First-principles data

antiperovskite InLu3N (Pm-3m, No. 221) by r²SCAN+rVV10 => density of states N(E) averaged over approximately EF ± 0.2 eV 0.371 states/eV per atom
niobium disilicide (Cmcm, No. 63) by rVV10 => density of states N(E) averaged over approximately EF ± 0.2 eV 0.436 states/eV per atom